First-principles data

| compound | space group | method | result | experiment |
|---|---|---|---|---|
| hexagonal lanthanum bromide | - | r²SCAN+rVV10 | density 5.08 g/cm³; cohesive energy 4.47 eV/atom | density = 5.1 g/cm³ (hexagonal, 298 K), cohesive energy = 4.32 eV per atom (heats of formation) |
| triclinic YbPm31N31S | P-1 | HSEsol | density 8.19 g/cm³; energy above competing phases 10 meV/atom | - |
| BeZnP4 | P21/c | r2SCAN | density 3.08 g/cm³; energy above competing phases -12 meV/atom; cohesive energy 3.51 eV/atom | - |
| Sr2MgHgP2F2 | P-4m2 | r²SCAN+rVV10 | density 5.30 g/cm³; energy above competing phases 34 meV/atom; cohesive energy 4.03 eV/atom | - |
| rhombohedral ThY3N4 | R-3m | r²SCAN+rVV10 | density 7.55 g/cm³; energy above competing phases 27 meV/atom; cohesive energy 6.78 eV/atom; states at Fermi level 0.20 per eV per atom | - |
| orthorhombic Cu2ZrP2 | Pnma | r2SCAN | density 6.14 g/cm³; energy above competing phases 158 meV/atom; cohesive energy 4.67 eV/atom; states at Fermi level 0.09 per eV per atom | - |
| KTi20O8N16 | P-3m1 | r2SCAN | density 4.45 g/cm³; energy above competing phases 29 meV/atom; cohesive energy 6.58 eV/atom; states at Fermi level 0.44 per eV per atom | - |
| cubic AlZnCo2 | Fm-3m | r2SCAN | density 7.60 g/cm³; cohesive energy 3.83 eV/atom; states at Fermi level 0.313 per eV per atom | - |